Calculated properties

Formula; Case; Method; Remark; Rh 3d5/2 binding energy (referenced to the Fermi level, calibrated to one measured line) [eV]; ΔBE(Rh 3d5/2) vs. the substrate peak [eV]
bare (111)-oriented rhodium surface; "surface Rh atom (bonded to H and 9 Rh, and to B of the adsorbate; 0.1 Å above the adsorbate-free surface's top heavy atom; one of 3 alike) beside intact adsorbed BH3, surface concentration Γ = 1.01 nm⁻²"; RPBE ΔSCF on r2SCAN+rVV10 geometries; its lab check passed, but had no case like this; 307.15; -0.07